Computed values

r²SCAN gives Cr$_2$CaS$_4$ in #74 a ratio of bulk modulus to shear modulus of 1.50, a compressional wave velocity of 6.43 km/s, a transverse elastic wave velocity v$_t$ of 3.82 km/s, a Debye sound velocity v$_D$ of 4.23 km/s, a Debye temp. of 467 K and a minimal lattice thermal conductivity (k$_{min}$) of 1.1 W/mK.
r²SCAN predicts that AgCuY$_3$ in #63 (remark: metallic, and in good metals electrons carry most of the heat) has a ratio of bulk modulus to shear modulus of 1.88, a compressional wave velocity of 4.24 km/s, a transverse elastic wave velocity v$_t$ of 2.37 km/s, a Debye sound velocity v$_D$ of 2.64 km/s, a Debye temp. of 270 K and a minimal lattice thermal conductivity (k$_{min}$) of 0.59 W/mK.
r²SCAN predicts that AlGa$_2$Y$_2$ in #127 (remark: metallic, and in good metals electrons carry most of the heat) has a ratio of bulk modulus to shear modulus of 1.46, a compressional wave velocity of 5.34 km/s, a transverse elastic wave velocity v$_t$ of 3.20 km/s, a Debye sound velocity v$_D$ of 3.54 km/s, a Debye temp. of 377 K and a minimal lattice thermal conductivity (k$_{min}$) of 0.84 W/mK.
r²SCAN gives AlGaSr$_3$Ge$_2$ in #44 (remark: metallic, and in good metals electrons carry most of the heat) a ratio of bulk modulus to shear modulus of 1.32, a compressional wave velocity of 4.58 km/s, a transverse elastic wave velocity v$_t$ of 2.81 km/s, a Debye sound velocity v$_D$ of 3.10 km/s, a Debye temp. of 305 K and a minimal lattice thermal conductivity (k$_{min}$) of 0.62 W/mK.
r²SCAN gives PdIrB in #11 (remark: metallic, and in good metals electrons carry most of the heat) a ratio of bulk modulus to shear modulus of 3.85, a compressional wave velocity of 4.60 km/s, a transverse elastic wave velocity v$_t$ of 2.02 km/s, a Debye sound velocity v$_D$ of 2.28 km/s, a Debye temp. of 293 K and a minimal lattice thermal conductivity (k$_{min}$) of 0.89 W/mK.
r²SCAN gives AlZnAg$_2$ in #25 (remark: metallic, and in good metals electrons carry most of the heat) a ratio of bulk modulus to shear modulus of 3.97, a compressional wave velocity of 4.12 km/s, a transverse elastic wave velocity v$_t$ of 1.79 km/s, a Debye sound velocity v$_D$ of 2.02 km/s, a Debye temp. of 239 K and a minimal lattice thermal conductivity (k$_{min}$) of 0.67 W/mK.
r²SCAN gives PdNi$_4$Se$_8$ in #12 (remark: metallic, and in good metals electrons carry most of the heat) a ratio of bulk modulus to shear modulus of 2.22, a compressional wave velocity of 3.74 km/s, a transverse elastic wave velocity v$_t$ of 1.98 km/s, a Debye sound velocity v$_D$ of 2.22 km/s, a Debye temp. of 248 K and a minimal lattice thermal conductivity (k$_{min}$) of 0.61 W/mK.
r2SCAN+rVV10 gives C$_3$H$_5$Cl$_3$MnN$_2$ in #15 a ratio of bulk modulus to shear modulus of 2.40, a compressional wave velocity of 3.66 km/s, a transverse elastic wave velocity v$_t$ of 1.89 km/s, a Debye sound velocity v$_D$ of 2.12 km/s, a Debye temp. of 268 K and a minimal lattice thermal conductivity (k$_{min}$) of 0.75 W/mK.
r²SCAN predicts that Ni$_6$Nb$_5$Ta$_2$ in #166 (remark: metallic, and in good metals electrons carry most of the heat) has a ratio of bulk modulus to shear modulus of 2.30, a compressional wave velocity of 5.70 km/s, a transverse elastic wave velocity v$_t$ of 2.99 km/s, a Debye sound velocity v$_D$ of 3.35 km/s, a Debye temp. of 411 K and a minimal lattice thermal conductivity (k$_{min}$) of 1.1 W/mK.
r²SCAN predicts that CuNi$_2$ in #139 (remark: metallic, and in good metals electrons carry most of the heat) has a ratio of bulk modulus to shear modulus of 2.28, a compressional wave velocity of 5.82 km/s, a transverse elastic wave velocity v$_t$ of 3.06 km/s, a Debye sound velocity v$_D$ of 3.42 km/s, a Debye temp. of 461 K and a minimal lattice thermal conductivity (k$_{min}$) of 1.4 W/mK.
r²SCAN predicts that BaPt4Al4 in I4/m (remark: metallic, and in good metals electrons carry most of the heat) has a ratio of bulk modulus to shear modulus of 3.36, a compressional wave velocity of 4.10 km/s, a transverse elastic wave velocity v$_t$ of 1.89 km/s, a Debye sound velocity v$_D$ of 2.13 km/s, a Debye temp. of 235 K and a minimal lattice thermal conductivity (k$_{min}$) of 0.60 W/mK.
r²SCAN predicts that GaPd$_2$Zr$_2$Sb in #122 has a ratio of bulk modulus to shear modulus of 2.25, a compressional wave velocity of 5.12 km/s, a transverse elastic wave velocity v$_t$ of 2.70 km/s, a Debye sound velocity v$_D$ of 3.02 km/s, a Debye temp. of 329 K and a minimal lattice thermal conductivity (k$_{min}$) of 0.78 W/mK.
r²SCAN gives NbPbS$_2$ in #194 (remark: metallic, and in good metals electrons carry most of the heat) a ratio of bulk modulus to shear modulus of 2.79, a compressional wave velocity of 4.04 km/s, a transverse elastic wave velocity v$_t$ of 1.99 km/s, a Debye sound velocity v$_D$ of 2.23 km/s, a Debye temp. of 237 K and a minimal lattice thermal conductivity (k$_{min}$) of 0.57 W/mK.
r²SCAN gives RuCo$_2$ScC in #123 (remark: metallic, and in good metals electrons carry most of the heat) a ratio of bulk modulus to shear modulus of 1.85, a compressional wave velocity of 6.74 km/s, a transverse elastic wave velocity v$_t$ of 3.78 km/s, a Debye sound velocity v$_D$ of 4.20 km/s, a Debye temp. of 549 K and a minimal lattice thermal conductivity (k$_{min}$) of 1.5 W/mK.
r²SCAN gives Al$_3$Au$_8$La$_3$ in #12 (remark: metallic, and in good metals electrons carry most of the heat) a ratio of bulk modulus to shear modulus of 3.04, a compressional wave velocity of 3.46 km/s, a transverse elastic wave velocity v$_t$ of 1.65 km/s, a Debye sound velocity v$_D$ of 1.86 km/s, a Debye temp. of 200 K and a minimal lattice thermal conductivity (k$_{min}$) of 0.49 W/mK.
r2SCAN+U gives spodiosite-type CrCa$_2$O$_4$Cl a ratio of bulk modulus to shear modulus of 1.64, a compressional wave velocity of 6.03 km/s, a transverse elastic wave velocity v$_t$ of 3.50 km/s, a Debye sound velocity v$_D$ of 3.88 km/s, a Debye temp. of 467 K and a minimal lattice thermal conductivity (k$_{min}$) of 1.2 W/mK.
r²SCAN gives VPd5As in P4/mmm (remark: metallic, and in good metals electrons carry most of the heat) a ratio of bulk modulus to shear modulus of 2.69, a compressional wave velocity of 5.00 km/s, a transverse elastic wave velocity v$_t$ of 2.49 km/s, a Debye sound velocity v$_D$ of 2.79 km/s, a Debye temp. of 334 K and a minimal lattice thermal conductivity (k$_{min}$) of 0.89 W/mK.
r²SCAN predicts that SnAlAgS$_4$ in #74 has a ratio of bulk modulus to shear modulus of 2.61, a compressional wave velocity of 5.21 km/s, a transverse elastic wave velocity v$_t$ of 2.62 km/s, a Debye sound velocity v$_D$ of 2.94 km/s, a Debye temp. of 319 K and a minimal lattice thermal conductivity (k$_{min}$) of 0.77 W/mK.
r²SCAN predicts that NbRu$_2$Ge in #139 (remark: metallic, and in good metals electrons carry most of the heat) has a ratio of bulk modulus to shear modulus of 3.02, a compressional wave velocity of 5.89 km/s, a transverse elastic wave velocity v$_t$ of 2.82 km/s, a Debye sound velocity v$_D$ of 3.18 km/s, a Debye temp. of 386 K and a minimal lattice thermal conductivity (k$_{min}$) of 1.1 W/mK.
r²SCAN predicts that NiHf$_2$GeSi in #12 (remark: metallic, and in good metals electrons carry most of the heat) has a ratio of bulk modulus to shear modulus of 2.02, a compressional wave velocity of 5.07 km/s, a transverse elastic wave velocity v$_t$ of 2.77 km/s, a Debye sound velocity v$_D$ of 3.09 km/s, a Debye temp. of 366 K and a minimal lattice thermal conductivity (k$_{min}$) of 0.94 W/mK.
r²SCAN predicts that AgRh$_3$Mg$_4$ in #166 (remark: metallic, and in good metals electrons carry most of the heat) has a ratio of bulk modulus to shear modulus of 2.01, a compressional wave velocity of 5.19 km/s, a transverse elastic wave velocity v$_t$ of 2.84 km/s, a Debye sound velocity v$_D$ of 3.17 km/s, a Debye temp. of 380 K and a minimal lattice thermal conductivity (k$_{min}$) of 0.98 W/mK.
r2SCAN+rVV10 gives Ba2Ag2S3 in C2/m a ratio of bulk modulus to shear modulus of 3.36, a compressional wave velocity of 3.69 km/s, a transverse elastic wave velocity v$_t$ of 1.70 km/s, a Debye sound velocity v$_D$ of 1.92 km/s, a Debye temp. of 195 K and a minimal lattice thermal conductivity (k$_{min}$) of 0.46 W/mK.
r2SCAN+rVV10 predicts that La$_3$BaTe$_4$ in #65 (remark: metallic, and in good metals electrons carry most of the heat) has a ratio of bulk modulus to shear modulus of 2.02, a compressional wave velocity of 3.74 km/s, a transverse elastic wave velocity v$_t$ of 2.04 km/s, a Debye sound velocity v$_D$ of 2.28 km/s, a Debye temp. of 206 K and a minimal lattice thermal conductivity (k$_{min}$) of 0.40 W/mK.
r²SCAN gives Zr$_2$Ge in #139 (remark: metallic, and in good metals electrons carry most of the heat) a ratio of bulk modulus to shear modulus of 1.96, a compressional wave velocity of 5.44 km/s, a transverse elastic wave velocity v$_t$ of 3.00 km/s, a Debye sound velocity v$_D$ of 3.34 km/s, a Debye temp. of 366 K and a minimal lattice thermal conductivity (k$_{min}$) of 0.86 W/mK.
r²SCAN gives Ca2Sc2Ge2O in I4/mmm (remark: metallic, and in good metals electrons carry most of the heat) a ratio of bulk modulus to shear modulus of 1.34, a compressional wave velocity of 6.21 km/s, a transverse elastic wave velocity v$_t$ of 3.80 km/s, a Debye sound velocity v$_D$ of 4.19 km/s, a Debye temp. of 455 K and a minimal lattice thermal conductivity (k$_{min}$) of 1.0 W/mK.
r²SCAN predicts that YCa$_2$SbO$_6$ in #148 has a ratio of bulk modulus to shear modulus of 1.85, a compressional wave velocity of 7.14 km/s, a transverse elastic wave velocity v$_t$ of 4.01 km/s, a Debye sound velocity v$_D$ of 4.46 km/s, a Debye temp. of 559 K and a minimal lattice thermal conductivity (k$_{min}$) of 1.5 W/mK.
r²SCAN predicts that La$_4$O$_4$Se$_2$S in #38 has a ratio of bulk modulus to shear modulus of 2.29, a compressional wave velocity of 4.71 km/s, a transverse elastic wave velocity v$_t$ of 2.47 km/s, a Debye sound velocity v$_D$ of 2.77 km/s, a Debye temp. of 300 K and a minimal lattice thermal conductivity (k$_{min}$) of 0.71 W/mK.
r²SCAN gives PdIr$_3$Zr$_4$ in #6 (remark: metallic, and in good metals electrons carry most of the heat) a ratio of bulk modulus to shear modulus of 3.84, a compressional wave velocity of 4.39 km/s, a transverse elastic wave velocity v$_t$ of 1.93 km/s, a Debye sound velocity v$_D$ of 2.18 km/s, a Debye temp. of 245 K and a minimal lattice thermal conductivity (k$_{min}$) of 0.66 W/mK.
r²SCAN predicts that Ir$_2$RhSc$_3$ in #164 (remark: metallic, and in good metals electrons carry most of the heat) has a ratio of bulk modulus to shear modulus of 2.40, a compressional wave velocity of 5.05 km/s, a transverse elastic wave velocity v$_t$ of 2.61 km/s, a Debye sound velocity v$_D$ of 2.92 km/s, a Debye temp. of 341 K and a minimal lattice thermal conductivity (k$_{min}$) of 0.88 W/mK.
r²SCAN gives TiMgSc$_2$O in #123 (remark: metallic, and in good metals electrons carry most of the heat) a ratio of bulk modulus to shear modulus of 1.53, a compressional wave velocity of 7.15 km/s, a transverse elastic wave velocity v$_t$ of 4.22 km/s, a Debye sound velocity v$_D$ of 4.68 km/s, a Debye temp. of 543 K and a minimal lattice thermal conductivity (k$_{min}$) of 1.3 W/mK.
r²SCAN gives Yb$_3$Ge$_5$ in #189 (remark: metallic, and in good metals electrons carry most of the heat) a ratio of bulk modulus to shear modulus of 1.24, a compressional wave velocity of 3.77 km/s, a transverse elastic wave velocity v$_t$ of 2.35 km/s, a Debye sound velocity v$_D$ of 2.59 km/s, a Debye temp. of 278 K and a minimal lattice thermal conductivity (k$_{min}$) of 0.61 W/mK.
r²SCAN predicts that Y$_2$AsO in #166 (remark: metallic, and in good metals electrons carry most of the heat) has a ratio of bulk modulus to shear modulus of 1.79, a compressional wave velocity of 5.59 km/s, a transverse elastic wave velocity v$_t$ of 3.16 km/s, a Debye sound velocity v$_D$ of 3.51 km/s, a Debye temp. of 393 K and a minimal lattice thermal conductivity (k$_{min}$) of 0.93 W/mK.